DFT results

We ran r2SCAN on Cu3HfS4 [Amm2] and found that its mean net atomic charge of Cu from Bader analysis is 0.60 e, its mean net atomic charge of Hf from Bader analysis is 2.20 e and its mean net atomic charge of S from Bader analysis is -1.00 e.
We ran r2SCAN on AmTaO2N [Ama2] and found that its mean net atomic charge of Am from Bader analysis is 1.68 e, its mean net atomic charge of Ta from Bader analysis is 2.72 e, its mean net atomic charge of O from Bader analysis is -1.37 e and its mean net atomic charge of N from Bader analysis is -1.66 e.